First-principles data

PBE+D3(BJ) predicts that N replacing S (next to 3 Nb) in NbMoS4 in P-6m2, No. 187 (doped with 6.25% nitrogen and biaxially strained by +3% in the (0001) plane) (remark: doubtful) has a density of states within about 0.4 eV of the Fermi level of 0.371 states/eV per atom.
DFT-r2SCAN gives a neutral Se-on-In antisite (next to 4 Se and 2 Te) in In2TeSe in P4/mmm (32-atom cell) a density of states within about 0.4 eV of the Fermi level of 0.348 states/eV per atom.
DFT (LDA) gives In substituting for Ge (next to 6 S) in GeSSe in P-3m1 (1 in 8) (remark: doubtful) a density of states within about 0.4 eV of the Fermi level of 0.305 states/eV per atom.
DFT-PBE predicts that Ta replacing Ti in TiAs in P63/mmc, No. 194 (1 of 16 replaced) has a density of states within about 0.4 eV of the Fermi level of 0.537 states/eV per atom.